First-principles data

compound & system & method & basal-plane ρλ [10⁻¹⁶ Ω m²] & c-axis resistivity scaling figure of merit (ρ_0λ) [10⁻¹⁶ Ω m²] & total energy per atom referenced to zero strain [meV atom⁻¹] & half-trace of the in-plane stress tensor (compression negative) [GPa] \\
\hline
α-tantalum & biaxially strained by -1% in the (001) plane & PBE & 4.202 & 4.385 & 2.335 & -2.223 \\